{"compound": "hydroxylated anatase TiO2(001), with 4.7 terminal OH per nm²", "system": "N atom (in C10H31N5Ta; bonded to 2 C and Ta; one of 4 alike) of reacted Ta(NMe2)5 (turned into C10H31N5Ta (with H from the slab, on O)), coverage 0.78 per nm²", "method": "PBEsol ΔSCF on r2SCAN+rVV10 geometries", "remark": "not checked against measurements; the real surface's full reconstruction is left out; other products may be lower", "core-level N 1s binding-energy shift (relative to N bonded to 2 C and Ta in gaseous Ta(NMe2)5, a mean over 5 such atoms) [eV]": -0.01}
{"compound": "antiparallel ZnBr₂/SnSe₂ heterobilayer (CdI₂-type ZnBr₂ on top) in AbC AcB stacking", "system": "stacking notation starts at the bottom, capitals mark anions, common in-plane lattice imposed on the layers", "method": "rev-vdW-DF2 with spin-orbit coupling", "remark": "not checked against measurements", "theoretical band gap [eV]": 0.61}
{"compound": "wurtzite gallium(III) nitride", "system": "(F_N + Fe_Ga) complex, charge +2, spin 5/2, about Cs symmetry, nucleus: F with 1 Fe at 2.10 Å and 3 Ga at 2.21 to 2.31 Å, part of the defect, 2.1 Å from the atom with the most spin", "method": "hybrid DFT (HSE06)", "net spin on the atom (in its Voronoi cell) [electrons]": 0.065, "net s spin on the atom (in its PAW sphere) [electrons]": 0.003, "net p spin on the atom (in its PAW sphere) [electrons]": 0.041}
{"compound": "a-GaZnO (Ga:Zn = 1:1)", "system": "Zn atom (bonded to 4 O; 3.51 Å from the defect) at interstitial H (charge -1; as H on metal; nearest metals Ga at 1.6 Å, Zn at 2.2 Å, Ga at 2.5 Å, Zn at 2.9 Å and Zn at 3.0 Å)", "method": "DFT (r2SCAN)", "remark": "such values missed their lab check; a learned potential made the glass; usually not the lowest form at this charge", "quadrupole coupling C_Q of ⁶⁷Zn [MHz]": -29.6, "field-gradient asymmetry η": 0.88}
{"compound": "one N atom on free-standing graphene with a divacancy whose 4 rim atoms each carry one H", "system": "at the penetration transition state", "method": "r2SCAN+rVV10", "deformation energy of the sheet [eV]": 1.61, "net spin moment [μB]": 1}
{"compound": "wet-etch step in which aqueous H₂O₂ breaks the In-O bond of the In₂O₃ cluster model In(OH)₂(H₂O)-OIn(OH)₂(H₂O) while keeping its own O-O bond", "system": "3 additional explicit waters, etchant concentration 1 mol L⁻¹, via initial coordination of the entering ligand to the metal, not the lowest route located", "method": "ωB97M-V/SMD//B3LYP-D4", "remark": "this method missed its lab check; the metal has fewer neighbors than in many solids, so may react far more easily than its film; the metal may hold too few waters; ωB97M-V's barriers on metals are below measured ones; forms with a further bridge, which can be much lower, were left out", "Gibbs energy barrier at 25 °C (largest rise from the reactants or any minimum reached first) [kJ/mol]": 42.7}
{"compound": "hexagonal lanthanum(III) oxide", "space_group": "P3̄m1, no. 164", "system": "point defect C_O, spin-polarized, total moment 1 μB at charge state +3 and 2 μB at charge state +2, not the lowest-energy structure but a metastable one at charge state +3", "method": "DFT (r2SCAN)", "remark": "one charge is never the lowest (negative U); such energies were too low in their lab check", "vertical emission energy if radiative (electron capture at charge +3) [eV]": 1.87, "vertical photoionization energy (electron release from charge +2) [eV]": 4.02}
{"compound": "atomic Cl adsorbed on Si-terminated CoSi2(111) precovered with 2.7 Me-amd per nm²", "system": "1.49 nm² cell, Me-amd: N,N'-dimethylacetamidinate", "method": "RPBE//rev-vdW-DF2", "remark": "the same calculation in rev-vdW-DF2 missed its lab check on clean surfaces; the layer rearranges into a lower form than its reference; the layer has a lower arrangement that the search missed", "adsorption energy (negative if bound) [eV]": -3.07}
{"compound": "wurtzite ZnO alloyed with Be at 25% of the cation sites", "system": "+1% biaxially strained (0001) film, disorder represented by a single Zn₃₆Be₁₂O₄₈ SQS, concerted polarization flip through the flat-layered hexagonal structure", "method": "DFT (r2SCAN)", "remark": "the same calculation in r2SCAN+rVV10 missed its lab check; real films switch at far lower fields", "intrinsic coercive field from the path's steepest slope (forward) [MV/cm]": 26.6, "intrinsic coercive field from the path's steepest slope (backward) [MV/cm]": 28.0}
{"compound": "an extra Ir atom in organosilicate glass (SiCOH) with CH2 as a quarter of its bridges", "system": "Fermi level at mid-gap", "method": "r2SCAN+rVV10 on r2SCAN geometries", "remark": "not checked against measurements; the glass is a bond-switching model", "most stable charge state [e]": 0.00}
{"compound": "tetragonal polymorph of ZrO₂ (P42/nmc)", "system": "in-plane lattice fixed to the polar phase's (101) plane at +3% biaxial strain, most stable orientation of this phase", "method": "DFT (PBEsol)", "remark": "not checked against measurements; the tetragonal cell is distorted, and is tetragonal only on average", "shortest edge of the pseudocubic cell [Å]": 5.060, "longest edge of the pseudocubic cell [Å]": 5.209}
{"compound": "cubic IrAl", "space_group": "Pm3̄m, no. 221", "system": "free-standing 0.43 nm thick (111) film, 5 atomic layers, Al-terminated on both sides, T = 300 K, transport along [101̄]", "method": "PBEsol + non-self-consistent spin-orbit coupling on rescaled r2SCAN geometries", "remark": "not checked against measurements", "ballistic conductance per width [G₀/nm]": 3.36, "ballistic conductance per cross-sectional area [×10¹⁵ S/m²]": 0.604, "ratio to the bulk's ballistic conductance per area": 1.97, "ratio to the bulk's conductivity (at the same constant relaxation time)": 0.827}
{"compound": "amorphous In-Ga-Zn-O (In:Ga:Zn = 2:3:1)", "system": "O atom (neighbours Ga at 1.87 Å (which has 4 O), Ga at 1.93 Å (4 O), Ga at 1.94 Å (5 O); 2.69 Å from the defect) at an O vacancy (charge +2; the missing O was bonded to 1 In, 2 Ga and 1 Zn; nearest metals Zn at 2.2 Å, Ga at 2.3 Å, Ga at 2.3 Å, In at 2.5 Å and Ga at 3.3 Å), spectral broadening 1 eV, measured ZnO peak used as the energy calibration standard", "method": "r2SCAN with half a core hole", "remark": "not checked against measurements; a learned potential made the glass; includes a lasting rearrangement of the glass", "peak cross-section of the O K-edge absorption (1st of 3 peaks) [Mb]": 1.25, "peak cross-section of the O K-edge absorption (2nd of 3 peaks) [Mb]": 1.34, "peak cross-section of the O K-edge absorption (3rd of 3 peaks) [Mb]": 0.48}
{"compound": "wurtzite CdSe", "space_group": "P63mc", "system": "Au on Cd's site", "method": "hybrid DFT (HSE06)", "remark": "a further charge may be stable", "highest stable charge [e]": 0.00, "lowest stable charge [e]": -1}
{"compound": "an O vacancy with added F near the interface of monoclinic HfO2(001) on amorphous SiO2", "system": "0.7 Å into the monoclinic HfO2 from interface 1", "method": "HISS", "remark": "one site in one model; its rebonding leaves an atom further out short of a bond; not checked against measurements", "binding energy (positive if bound) relative to a free F atom (charge 0 before and after) [eV]": 6.38, "binding energy (positive if bound) relative to a free F atom (Fermi level at the CBM of monoclinic HfO2) [eV]": 7.50}
{"compound": "diamond (carbon)", "system": "(S_C + Hᵢ) complex, charge 0, Cs symmetry, local vibrational mode: the 3rd highest of 3, a bend or wag of H across its bond to S", "method": "RPBE at r2SCAN's lattice", "harmonic wavenumber [cm-1]": 1785}
{"compound": "amorphous Ga₂O₃ (a-Ga₂O₃)", "system": "O atom (bonded to 3 Ga at 1.82 to 1.92 Å), pristine structure from quench run 7", "method": "HSE06 on r2SCAN geometries", "remark": "such values missed their lab check; a learned potential made the glass", "quadrupole coupling C_Q of ¹⁷O [MHz]": 5.58}
{"compound": "4H-SiC", "space_group": "P63mc", "system": "Mg on Si's site next to P on C's site, 4H polytype, charge +2, spin 3/2, on the quasi-cubic site of C and the quasi-cubic site of Si, about C3v symmetry, nucleus: Si with 4 C at 1.85 to 1.88 Å, 1.85 Å from the atom with the most spin, mean of 6 alike", "method": "hybrid DFT (HSE06)", "remark": "the isotropic part lacks core polarization", "isotropic ²⁹Si hyperfine coupling a [MHz]": 10.5, "axial ²⁹Si hyperfine coupling b (A∥ = a + 2b) [MHz]": -0.19}
{"compound": "cubic Mo (molybdenum)", "space_group": "Im3̄m, no. 229", "system": "Cu-S pair (Cu on Mo's site and S on Mo's site), 108-site supercell, pair separation 3.06 Å, lattice-site separation 3.15 Å, 4 common host neighbors", "method": "DFT (r2SCAN)", "change in the relaxation volume on pairing [Å³]": -0.2, "largest displacement of a host atom [Å]": 0.06, "Bader charge of Cu [e]": -0.40, "shortest Cu-Mo distance [Å]": 2.67, "displacement of Cu off the lattice site [Å]": 0.17, "Bader charge of S [e]": -1.05}
{"compound": "(001) surface of monoclinic HfO₂, hydroxylated with 7.6 bridging OH per nm²", "system": "reaction O-H* + (O)2GaMe* → (O)3Ga* + CH4 (later ligand exchange; following O-H* + GaMe3 → O-GaMe2* + CH4 and then O-H* + O-GaMe2* → (O)2GaMe* + CH4; the grafted Ga is bonded to three O of the surface), computational cell spanning 1.06 nm^2", "method": "rev-vdW-DF2//r2SCAN+rVV10", "remark": "not checked against measurements", "reaction energy (to the separated products, at the best site found) [eV]": 1.13}
{"compound": "surface reaction CH₃CH(CH₃)OH(ads) → CH₃CH(CH₂)OH(ads) + H(ads) on Ir(111) precovered with 1.9 ethylcyclopentadienyl groups per nm²", "system": "periodic surface cell of 1.61 square nanometres", "method": "harmonic transition-state theory on RPBE//rev-vdW-DF2", "remark": "any barrier to entering the layer is left out; may be too fast, as any rise to the separated fragments isn't counted", "log10 of the reaction probability per collision from the gas (300 °C, if the layer doesn't block it)": -16.8}
{"compound": "(100)-oriented Si₀.₅Ge₀.₅ with a 2×1 surface whose dimer atoms each carry one Cl", "system": "etch step (*Si)GeCl3 + *Si-Cl → *Si-*Si + GeCl4(g), where the two that stay were already bonded before the step (GeCl4 leaving, with a neighbour's Cl; once the site has reacted with 2 HCl), scission of the 2.43 Å bond at the Ge with starting bonds Ge-Cl 2.15, 2.15, 2.15 Å and Ge-Si 2.43 Å, in-plane cell area 1.22 nm²", "method": "RPBE//r2SCAN+rVV10", "remark": "r2SCAN+rVV10 missed its lab check on barriers; includes the strain of a crowded layer; one random arrangement of the alloy", "activation barrier [eV]": 0.77, "overall barrier (largest rise from any state to a later one, desorption included) [eV]": 0.77}
{"compound": "first intermediate in the aqueous cleavage of the Si-O bond of Si(C6H5)(OH)2-OSiH3 (a cluster model of a low-k film or a silane's monolayer) by water", "system": "3 further explicit waters, in pure water, associative path; at this point: adduct", "method": "ωB97M-V/SMD//B3LYP-D4", "Si-O Wiberg bond order (bond to the leaving group)": 0.60, "intrinsic atomic orbital charge on the central Si [e]": 1.78, "intrinsic atomic orbital charge on the leaving O [e]": -1.03}
{"compound": "non-crystalline SnO₂", "system": "reaction Sn-O + NH3 → Sn-NH2 + H-O of one molecule with one Sn-O bond, single typical site: bond length 2.07 Å, Sn under attack with 5 O neighbors, departing O with 3 Sn neighbors and angles to the bond of 113° and 128°", "method": "transition-state theory on r2SCAN+rVV10", "remark": "not checked against measurements; a learned potential made the glass; other bonds change too; may be several orders of magnitude too high; the search is unsure in glasses with a metal; includes the molecule's move from another atom, where it may react more easily; the attacked bond doesn't fully break; no tunnelling or back reaction", "log10 of the rate constant in s⁻¹ (once the molecule is beside the bond, 25 °C)": -8.0}
{"compound": "BN", "space_group": "F-43m", "system": "C on B's site next to C on B's site, charge 0, C2v symmetry", "method": "PBEsol at r2SCAN's lattice", "mean distance from C to 3 N neighbours (for the other of the defect's two C) [Å]": 1.472, "mean distance from C to 3 N neighbours (for one of the defect's two C) [Å]": 1.472}
{"compound": "Ni", "space_group": "Fm-3m", "system": "in tension along [211], other stresses relaxed", "method": "RPBE", "remark": "the same calculation in PBEsol missed its lab check; in PBEsol an instability sets in before the peak", "ideal tensile strength (first peak of the true stress) [GPa]": 21.4}
{"compound": "substitutional nitrogen (N_O) near the interface in an amorphous Al₂O₃-on-InGa₃Zn₂O₈ stack, both layers amorphous", "system": "1.2 Å from interface 1 in a-Al₂O₃, coordinated by 2 Al and 1 Ga", "method": "HISS", "remark": "one site in one model; includes a wider rearrangement of the stack; not converged with the cell's size; the same calculation in HSE06 missed its lab check", "effective correlation energy U (charge +2) [eV]": 0.29}
{"compound": "amorphous In-Ga-Zn-O (In:Ga:Zn = 1:3:2)", "system": "Ga atom (bonded to 4 O; 3.57 Å from the defect) at an O vacancy with one H 2.5 Å away (charge -1; as H on metal; the missing O was bonded to 2 In, 1 Ga and 1 Zn; the metals nearest to the vacant site are In at 1.8 Å, In at 1.9 Å, Ga at 2.3 Å, Zn at 2.5 Å and Zn at 3.7 Å)", "method": "LAK on r2SCAN geometries", "remark": "such values missed their lab check; a learned potential made the glass; metals trap two of the electrons, and in HSE06 such forms are almost never as stable as charge +1", "quadrupole coupling C_Q of ⁷¹Ga [MHz]": -9.8}
{"compound": "clean Cu₂O(111)", "system": "surface Cu atom (bonded to O, and to N of the adsorbate; 0.3 Å below the adsorbate-free surface's top heavy atom) beside intact adsorbed SiMe3(NMe2), adsorbed at an areal density of 0.81/nm²", "method": "PBEsol ΔSCF on r2SCAN+rVV10 geometries", "remark": "its lab check passed, but had no case like this; another termination may be more stable; the surface is metastable, as it has a lower form; its calibration, in a metal, may not carry over; less sure for a transition metal in a compound", "core-level Cu 2p3/2 binding energy (from the vacuum level of the adsorbate-free surface, calibrated to one measured line) [eV]": 937.70}
{"compound": "α-Al2O3", "space_group": "R-3c", "system": "Ga on Al's site next to Zn on Al's site, charge 0, spin 1/2, about C1 symmetry, nucleus: O with 3 Al at 1.88 to 2.02 Å, with the most spin", "method": "r2SCAN on HSE06 geometries", "remark": "HSE06, which gave the structure, may spread the hole too far", "quadrupole coupling eQVzz/h of ¹⁷O [MHz]": -7.70, "net spin on the atom (in its Voronoi cell) [electrons]": 0.463}
{"compound": "InAs:B (F-43m, N_B = 2.8×10²⁰ cm⁻³, 1.56% of In sites)", "system": "periodically arranged neutral impurities, cell dimensions from r2SCAN+rVV10 for the undoped crystal, no spin-orbit interaction", "method": "LAK on r2SCAN geometries", "remark": "not checked against measurements", "theoretical band gap of the undoped host [eV]": 0.589, "theoretical gap between the doped cell's filled and empty bands (at the sampled k-points) [eV]": 0.509}
{"compound": "InGaAs₂", "system": "recoiling Ga atom, CuAu-ordered zinc blende, 4 As nearest neighbours, 144-atom supercell at 0 K, recoil along [-0.75 1 0.93], 65° from the nearest bond direction, impact parameter 2.0 Å to the In atom 3.6 Å ahead, single trajectory, 8.29 eV recoil energy", "method": "r2SCAN molecular dynamics", "number of vacant As sites left": 0.00, "number of vacant Ga sites left": 1, "number of vacant In sites left": 0.00, "number of atoms left out of place (interstitial, shifted or on another element's site)": 1, "number of atoms that took a like atom's site": 0.00, "final distance of the struck atom from its site [Å]": 5.0}